DFT results

compound; symmetry; functional; remark; result
Y-Cu-Zn compound YCu₄Zn₂; I4/mmm; GGA-PBEsol; -; N(E) within ~0.4 eV of EF 0.417 states/eV per atom
half-Heusler YbPtSb; -; LAK; -; N(E) within ~0.4 eV of EF 0.633 states/eV per atom
Hg₃Ga₃SbAs₂Te₃; Cm; GGA-PBEsol; doubtful: it relaxed to a cell whose proportions differ from the given one's by over 8%; "N(E) within ~0.4 eV of EF 0.087 states/eV per atom; energy of mixing ΔE_mix (reference states: HgGaSbTe and HgGaAsTe, both in space group R3m) -0.704 meV/atom"
Mo₂ZrCN₂; I4/mmm; DFT-LDA; -; N(E) within ~0.4 eV of EF 0.527 states/eV per atom